DFT results

rhombohedral Al6Ge4PtY2 (No. 166), neutral platinum vacancy, 52-atom supercell, referenced to the pure elements
functional: SOGGA11
remark: doubtful: it includes the strain energy of another functional's geometry
formation energy: 4.68 eV